First-principles data

Compound & Space group & System & Functional & Result \\
\hline
Mg$_{3}$ZnO$_{4}$ & C2/m & pressure: 3 GPa & DFT-r2SCAN & maximum distance from Mg to its first-shell neighbors 2.096 Å; relative change in volume ΔV/V$_{0}$ -1.631 % \\
MgAgSe$_{2}$O$_{6}$ & C2/m & +2.4% uniaxial strain parallel to [100] & DFT-r2SCAN & maximum distance from Mg to its first-shell neighbors 2.142 Å; average lateral strain -0.460 % \\